Formula  Symmetry  Case  Functional  Remark  Result
N-terminated MoN(11−20) with an Os(0001) overlayer  -  -  r2SCAN+rVV10  -  interfacial cleavage energy 3.31 J m⁻²; adhesion energy W_ad (capped at twice the metal's surface energy) 3.31 J m⁻²; contact angle 95.2 °; separation between the metal and substrate slabs 0.864 Å
trigonal MgI2(0001)/cubic ZrO2(111) junction  -  -  r2SCAN+rVV10 with HSE06 band edges  -  E_v(MgI2) - E_v(ZrO2) 1.18 eV; E_c(MgI2) - E_c(ZrO2) 0.321 eV
cubic Li2S(111)/cubic CeO2(111) junction  -  -  r2SCAN+rVV10 with HSE06 band edges  -  E_v(Li2S) - E_v(CeO2) 1.40 eV; E_c(Li2S) - E_c(CeO2) 2.25 eV
rhombohedral B6As(0001)/tetragonal CaCrO4(110) junction  -  -  r2SCAN+rVV10 with HSE06 band edges  -  E_v(B6As) - E_v(CaCrO4) 1.71 eV; E_c(B6As) - E_c(CaCrO4) 1.54 eV
InAs/Al0.5625Ga0.4375As0.3125Sb0.6875 on InP(001)  -  -  HSE06+SOC  -  E_c(Al0.5625Ga0.4375As0.3125Sb0.6875) - E_c(InAs) 1.16 eV; E_v(InAs) - E_v(Al0.5625Ga0.4375As0.3125Sb0.6875) -0.216 eV; calculated E_g(InAs) 0.319 eV; calculated E_g(Al0.5625Ga0.4375As0.3125Sb0.6875) 1.26 eV
tetragonal CoGa3(111)/trigonal TiS2(0001) interface  -  -  r2SCAN+rVV10  this method failed a lab check: work of separation  work of separation (WoS) 1.01 J m⁻²
Cu2GaAlO4  P2/m  partner: Ag(001), face: (1 0 1)  r2SCAN+rVV10  -  W_ad on Ag(001) (r²SCAN+rVV10) 1.73 J m⁻²; W_ad/W_coh with Ag(001) (r²SCAN+rVV10) 0.68
Sc2NbWC3H  R3m  species: Al, start: crystal  r2SCAN meta-GGA  -  mass of Al taken up in step 1 relative to initial sample mass 2.7 %
cubic Rh2P(110) deposited on hexagonal AlN(11-20)  -  -  r2SCAN+rVV10 with HSE06 band edges  this method failed a lab check: a barrier's change between two metals on one substrate  Schottky barrier Φ_n 3.18 eV; Schottky barrier Φ_p 2.46 eV
Al/Si(111) interface  -  -  r2SCAN meta-GGA  -  interface energy per unit area 0.899 J m⁻²
cubic NaBr(100)/orthorhombic Sb2Se3(101) junction, lattice match 2  -  -  r2SCAN+rVV10 with HSE06 band edges  -  E_v(NaBr) - E_v(Sb2Se3) -1.09 eV; E_c(NaBr) - E_c(Sb2Se3) 2.91 eV
cubic SrO(100)/cubic Rb2TeCl6(100) interface  -  -  r2SCAN+rVV10  -  work of separation (WoS) 0.220 J m⁻²; minimum atom–atom distance between film and substrate 2.79 Å; interfacial dipole -0.487 eV